Computed values

Q: What does LDA give for BeTl2GeTe4 (space group I-42m)?
A: The hole mass (harmonic mean over directions) is 0.546 m_e.

Task: estimate the PBEsol result for Al1 Ga1 Se3 (space group R3c, rhombohedral) (remark: doubtful: the gap is so narrow that the bands may be inverted).
Answer: hole mass (harmonic mean over directions) 0.453 m_e

Task: estimate the PBEsol result for Nb1 O9 Sr3 Ta1 Zn1 (space group P3m1, trigonal) (remark: doubtful).
Answer: hole mass (harmonic mean over directions) 0.818 m_e

Task: estimate the PBEsol result for Mg2 S4 Se1 Zn3 (space group Imm2, orthorhombic) (remark: doubtful).
Answer: hole mass (harmonic mean over directions) 0.486 m_e

Q: What does r2SCAN give for O10 Ti3 Zn2 Zr1 (space group Cm, monoclinic)?
A: The hole mass (harmonic mean over directions) is 2.918 m_e.

Task: estimate the PBEsol result for Pb4MgSeS4 (space group I4/m).
Answer: hole mass (harmonic mean over directions) 0.321 m_e and energy of mixing from Pb4MgS5 and Pb4MgSe5 in the I4 structure 3.901 meV/atom

Task: estimate the AM05 result for Ca3 P3 S2 Te1 Y3 (space group Cm, monoclinic).
Answer: hole mass (harmonic mean over directions) 0.503 m_e

Q: What does LAK give for Al3Ga5C6 (space group Pm)?
A: The hole mass (harmonic mean over directions) is 0.475 m_e and the median energy of the optical transitions is 5.996 eV.

Task: estimate the PBEsol result for H2 Li1 Na1 Se2 (space group Pnn2, orthorhombic) (remark: doubtful).
Answer: hole mass (harmonic mean over directions) 0.942 m_e

Task: estimate the rVV10 result for a sheet of Hf2 Pt3 S7 Se3 (space group Cm, monoclinic) (2 ML).
Answer: hole mass (harmonic mean over directions) 0.249 m_e

Task: estimate the vdW-DF-cx result for Fr2 Nb1 Rb1 Te4 (space group I-42m, tetragonal).
Answer: hole mass (harmonic mean over directions) 1.098 m_e

Q: What does LDA give for Ga2 S5 (space group C2/m, monoclinic)?
A: The hole mass (harmonic mean over directions) is 0.880 m_e.